At the hybrid DFT (HSE06) level, TiMo3CN3 (Pm-3m) shows a mean density of states in a window of roughly ±0.2 eV centred on E_F of 0.463 states/eV per atom, a Voigt–Reuss–Hill shear modulus of 148.4 GPa, a polycrystalline Young's modulus (Hill) of 391.5 GPa, a second-order elastic constant C11 of 748.8 GPa, a second-order elastic constant C12 of 165.4 GPa and a second-order elastic constant C44 of 91.04 GPa.
According to DFT (r2SCAN), ZrSi2CGe2 (Imm2) (-1.5% biaxial strain in the (100) plane) has a mean density of states in a window of roughly ±0.2 eV centred on E_F of 0.288 states/eV per atom and a mean in-plane stress (negative in compression) of -2.010 GPa.
At the DFT (LDA) level, CuInSn (Ima2) shows a mean density of states in a window of roughly ±0.2 eV centred on E_F of 0.376 states/eV per atom.
At the SCAN+rVV10 level, NbNiCuIn (F-43m) (on the lattice of HfNiCuIn) shows a mean density of states in a window of roughly ±0.2 eV centred on E_F of 0.507 states/eV per atom, a mean Fermi velocity ⟨v_F⟩ of 4.023 10⁵ m/s and a highest spin magnetic moment among all atomic sites of 0.000 μB.
According to WC, alpha′-Ag3In (Pm-3m) (+3.6% shear strain between [110] and [001]) has a mean density of states in a window of roughly ±0.2 eV centred on E_F of 0.296 states/eV per atom, a mean Fermi velocity ⟨v_F⟩ of 12.13 10⁵ m/s and a shear component of the stress tensor of 1.071 GPa.
According to rMS-RPBEl, the Mg-Ti-Ni compound MgTiNi4 (F-43m) (on the lattice of MgHfNi4) has a mean density of states in a window of roughly ±0.2 eV centred on E_F of 0.763 states/eV per atom.
At the DFT (r2SCAN) level, Fe2Co3Ge (P-3m1) shows a mean density of states in a window of roughly ±0.2 eV centred on E_F of 0.212 states/eV per atom, an electron spin polarization in an energy window around E_F of 39.39 % and a highest spin magnetic moment among all atomic sites of 3.152 μB.
According to r2SCAN+SOC, Zr2PtSi2 (zirconium platinum silicide) (Immm) has a mean density of states in a window of roughly ±0.2 eV centred on E_F of 0.508 states/eV per atom.
According to HSE12s, Ti3Zn (P63/mmc) has a mean density of states in a window of roughly ±0.2 eV centred on E_F of 1.039 states/eV per atom.
According to WC, the Ta-Ni-Sn compound TaNi6Sn (P4/mmm) has a mean density of states in a window of roughly ±0.2 eV centred on E_F of 0.563 states/eV per atom.
At the DFT (r2SCAN) level, the Zn-Al compound Zn2Al (Cmmm) (on the lattice of Ag2Al) shows a mean density of states in a window of roughly ±0.2 eV centred on E_F of 0.316 states/eV per atom.
According to rSCAN, BaRu2AsP (I4mm) has a mean density of states in a window of roughly ±0.2 eV centred on E_F of 0.340 states/eV per atom.
At the r2SCAN+rVV10 level, the Zr-Fe-Au compound ZrFe4Au (F-43m) shows a mean density of states in a window of roughly ±0.2 eV centred on E_F of 0.432 states/eV per atom, an electron spin polarization in an energy window around E_F of -18.77 % and a highest spin magnetic moment among all atomic sites of 2.636 μB.
According to rVV10, the Y-Sc-Ti compound YScTi (I4mm) has a mean density of states in a window of roughly ±0.2 eV centred on E_F of 1.637 states/eV per atom and a mean Fermi velocity ⟨v_F⟩ of 2.246 10⁵ m/s.
According to hybrid DFT (HSE06), HfZr3O (hafnium zirconium oxide) (Pm-3m) has a mean density of states in a window of roughly ±0.2 eV centred on E_F of 0.578 states/eV per atom.
At the hybrid DFT (HSE06) level, Pb2HgSnSe4 (lead mercury tin selenide) (P2/m) shows a mean density of states in a window of roughly ±0.2 eV centred on E_F of 0.058 states/eV per atom.
At the DFT (PBEsol) level, anti-CdCl2-type yttrium hypocarbide shows a mean density of states in a window of roughly ±0.2 eV centred on E_F of 0.921 states/eV per atom and a mean Fermi velocity ⟨v_F⟩ of 2.246 10⁵ m/s.
According to hybrid DFT (HSE06), the Y-Au-Cu compound Y2AuCu (Amm2) has a mean density of states in a window of roughly ±0.2 eV centred on E_F of 0.707 states/eV per atom and a mean Fermi velocity ⟨v_F⟩ of 3.621 10⁵ m/s.
According to rVV10, Hf2NbBi (P4/mmm) (on the lattice of Hf2NbSb) has a mean density of states in a window of roughly ±0.2 eV centred on E_F of 0.648 states/eV per atom and a mean Fermi velocity ⟨v_F⟩ of 4.406 10⁵ m/s.
According to LDA+SOC, HfMoSi2C4 (P3m1) (+1% biaxial strain in the (0001) plane) (remark: doubtful: the average over energy may be far from the value at the Fermi level itself, and can even change the other way) has a mean density of states in a window of roughly ±0.2 eV centred on E_F of 0.340 states/eV per atom.
At the DFT (PBEsol) level, the Ti-Pd-Ag compound Ti2PdAg (Fm-3m) shows a mean density of states in a window of roughly ±0.2 eV centred on E_F of 1.534 states/eV per atom, a mean Fermi velocity ⟨v_F⟩ of 2.400 10⁵ m/s, an electron spin polarization in an energy window around E_F of 13.94 %, a highest spin magnetic moment among all atomic sites of 0.277 μB, a second-order elastic constant C11 of 130.4 GPa and a second-order elastic constant C12 of 150.1 GPa.
At the HSE12 level, the Ag-Cu-Al compound Ag2CuAl4 (P4/mmm) shows a mean density of states in a window of roughly ±0.2 eV centred on E_F of 0.213 states/eV per atom.
According to DFT (r2SCAN), YAu2Ge2 (I4/mmm) (on the lattice of YPd2Ge2) has a mean density of states in a window of roughly ±0.2 eV centred on E_F of 0.227 states/eV per atom.
At the AM05 level, ordered Hf0.5Zr0.5Re2 (F-43m) shows a mean density of states in a window of roughly ±0.2 eV centred on E_F of 1.072 states/eV per atom.
At the r2SCAN+D3(BJ) level, Ti4Cd3 (P6/mmm) (on the lattice of Ti4In3) shows a mean density of states in a window of roughly ±0.2 eV centred on E_F of 0.852 states/eV per atom, an electron spin polarization in an energy window around E_F of -6.17 % and a highest spin magnetic moment among all atomic sites of 0.863 μB.
At the DFT (r2SCAN) level, the Ag-Ir-Zn compound AgIrZn2 (I-4m2) (on the lattice of MgIrZn2) shows a mean density of states in a window of roughly ±0.2 eV centred on E_F of 0.395 states/eV per atom, a mean Fermi velocity ⟨v_F⟩ of 6.569 10⁵ m/s, a directionally averaged bare plasma frequency of 5.756 eV, an unscreened plasma energy in the basal plane of 5.206 eV, a free-carrier plasma energy in the c direction of 6.724 eV and a ρ_0λ averaged over transport directions of 10.44 10⁻¹⁶ Ω m².
At the rSCAN level, Si2GeSn (R3m) (at 8 GPa) shows a mean density of states in a window of roughly ±0.2 eV centred on E_F of 0.060 states/eV per atom.
At the MVS level, CoSnO2 (P63/mmc) (on the lattice of CrSnO2) shows a mean density of states in a window of roughly ±0.2 eV centred on E_F of 0.216 states/eV per atom.
According to DFT (r2SCAN), the Ir-In-Al compound Ir3In2Al (P4/mmm) (+3.6% biaxial strain in the (001) plane, other dimensions held) has a mean density of states in a window of roughly ±0.2 eV centred on E_F of 0.332 states/eV per atom, a total energy per atom referenced to zero strain of 53.17 meV per atom and a mean in-plane stress (negative in compression) of 13.88 GPa.
According to WC, the La-Sc compound La4Sc (R-3m) has a mean density of states in a window of roughly ±0.2 eV centred on E_F of 1.699 states/eV per atom.
According to TM, the Ag-Ni-Ga compound AgNi2Ga (P4/mmm) has a mean density of states in a window of roughly ±0.2 eV centred on E_F of 0.335 states/eV per atom.
According to optB88-vdW, the Ti-Au-Ag compound TiAuAg2 (I4/mmm) has a mean density of states in a window of roughly ±0.2 eV centred on E_F of 0.893 states/eV per atom, a mean Fermi velocity ⟨v_F⟩ of 2.540 10⁵ m/s, an electron spin polarization in an energy window around E_F of 21.48 % and a highest spin magnetic moment among all atomic sites of 0.505 μB.